Simulation summary

CH3C(CH)CHC(CH)CH3* + O* → CH3C(C)CHC(CH)CH3* + OH* step on the (10-15) surface of Ru
functional: r2SCAN+rVV10//rev-vdW-DF2
remark: not checked against measurements
reaction energy for separately adsorbed reactants and products: -0.52 eV

methylated a-SiO2 representing SiOCH, with surface densities of 2.8 nm⁻² for Si-CH3 and 1.4 nm⁻² for OH, reaction OH* + nPrCOOH → C4H7O2* + H2O (nPrCOOH = butanoic acid), 1.45 nm² surface unit cell
functional: ωB97M-V//r2SCAN+rVV10 with a CCSD(T) cluster correction
remark: not checked against measurements; one patch of a glass that a learned potential made; the slab may have a lower form
E(adsorbed products) − E(separated reactants): -0.51 eV
reaction energy between isolated reactants and isolated products: -0.15 eV
energy cost of desorbing the volatile by-product: 0.36 eV

MoO2Cl2(a) + AlH3(a) → AlH3Cl(a) + MoO2Cl(a) on a Mo(110) surface
functional: RPBE//rev-vdW-DF2
remark: this method puts whole depositions too far uphill; a bond is so stretched that an adsorbate may be little more than its pieces
reaction energy for separately adsorbed reactants and products: -0.25 eV